DFT results

Crystal & Space group & System & Theory & Calculated direct band gap [eV] \\
\hline
AlInGaBAs4 & Pm, No. 6 & pressurized to 6 GPa & PBEsol & 0.338 \\